First-principles data

We ran r2SCAN+rVV10 on the Mg4NiRh (10-13) surface [P6222] (treated as non-magnetic) and found that its E_surf is 1.41 J/m2.